{"formula": "Sc2ZrNiCu2Ga3", "sg": "Cm", "xc": "SevenNet-0 (machine-learned potential)", "aggregate shear-wave velocity VS [km/s]": 1.642, "elastic-constant Debye temperature TD [K]": 219.0}
{"formula": "Ce2CoRuSi2", "sg": "P-4m2", "xc": "r2SCAN", "net spin moment [μB per atom]": 0.32}
{"formula": "ZrRhPdPt", "sg": "Pmmm", "xc": "LDA", "N(E) within ~0.2 eV of EF [states/eV per atom]": 0.721, "average Fermi velocity [10⁵ m/s]": 3.471}
{"formula": "Ru5RhPt2", "sg": "P3m1", "case": "+2.25% uniaxial deformation along [11-20]", "xc": "r2SCAN", "N(E) within ~0.2 eV of EF [states/eV per atom]": 1.009, "strain energy [meV per atom]": 8.173, "tension-positive uniaxial stress [GPa]": 8.132}
{"formula": "Ca2MgAg4Al3", "sg": "P-4m2", "xc": "r2SCAN", "computed E_gap [eV]": 0.00}
{"formula": "SeOH2", "sg": "Pca21", "case": "pressure: 4.5 GPa", "xc": "HSE06+D3", "computed lowest direct bandgap [eV]": 3.135}
{"formula": "SnAt2", "sg": "P63mc", "xc": "LDA", "directional harmonic mean hole mass ⟨1/mh*⟩⁻¹ [m_0]": 0.470}
{"formula": "CIN", "sg": "R3m", "case": "pressure: 2 GPa", "xc": "HSE06+D3", "average volume per atom [Å³ per atom]": 22.8}
{"formula": "C4H5N3O2", "sg": "P1", "case": "pressure: 6 GPa", "xc": "HSE06+D3", "computed lowest direct bandgap [eV]": 2.960, "directional harmonic mean hole mass ⟨1/mh*⟩⁻¹ [m_0]": 1.356}
{"formula": "LuPdAl", "sg": "Pnma", "case": "-3% uniaxial strain along [001]", "xc": "HSE06", "computed E_gap [eV]": 0.00}
{"formula": "CdHg3BeTe5", "sg": "R3m", "xc": "r2SCAN", "D_calc [g/cc]": 6.868, "average nearest-neighbour interatomic distance [Å]": 2.723, "cell length a [Å]": 4.522, "lattice constant c [Å]": 55.76, "⟨d⟩ from the Be site to its 4 NNs [Å]": 2.624}
{"formula": "4H-zinc monosulfide", "sg": "P63mc", "case": "starting from the P63mc structure", "xc": "HSE06", "computed lowest direct bandgap [eV]": 3.424, "measured": "band gap = 3.85 eV (4H)"}
{"formula": "In2Al4As5Sb", "sg": "P3m1", "case": "-0.5% equibiaxial strain in (0001)", "xc": "r2SCAN0", "computed lowest direct bandgap [eV]": 2.115}
{"formula": "Ba2Zn2Sn", "sg": "C2/c", "xc": "PET-OMAD-S (machine-learned potential)", "average volume per atom [Å³ per atom]": 29.1}
{"formula": "Nb4W2CoAg", "sg": "R-3m", "xc": "r2SCAN", "N(E) within ~0.2 eV of EF [states/eV per atom]": 0.650, "spin polarization ratio near the Fermi energy [%]": 20.77, "maximum site-projected spin moment [μB]": 1.671}
{"formula": "Cd4S2SeTe", "sg": "P3m1", "xc": "PBEsol", "heat of formation [eV per atom]": -0.53}
{"formula": "Mn2Rh3As", "sg": "P-3m1", "case": "on the lattice of Mn2Rh3Sb", "xc": "r2SCAN", "N(E) within ~0.2 eV of EF [states/eV per atom]": 0.346, "spin polarization ratio near the Fermi energy [%]": 81.86, "maximum site-projected spin moment [μB]": 3.946}
{"formula": "NaCuCdS2", "sg": "P3m1", "xc": "TASK", "average electron effective mass [m_0]": 0.26}
{"formula": "WOBr2I2", "sg": "P1", "xc": "LDA", "average electron effective mass [m_0]": 0.41}
{"formula": "W2Mo2Se3Te5", "sg": "Cm", "case": "at 4 GPa", "xc": "r2SCAN+rVV10", "average volume per atom [Å³ per atom]": 22.1}
{"formula": "antifluorite rubidium(I) oxide", "case": "pressure: 1.5 GPa", "xc": "evGW@r2SCAN", "computed lowest direct bandgap [eV]": 4.530}
{"formula": "PuPd2Si2", "sg": "I4/mmm", "xc": "LDA", "N(E) within ~0.4 eV of EF [states/eV per atom]": 1.724, "maximum site-projected spin moment [μB]": 4.954}
{"formula": "MgZrPd2", "sg": "P4/mmm", "xc": "PBEsol", "N(E) within ~0.2 eV of EF [states/eV per atom]": 0.773, "average Fermi velocity [10⁵ m/s]": 3.906, "relative energy vs. the Fm-3m polymorph [meV per atom]": 27.15}
{"formula": "pyrochlore scandium pyrosilicate", "xc": "HSEsol", "computed E_gap [eV]": 5.60}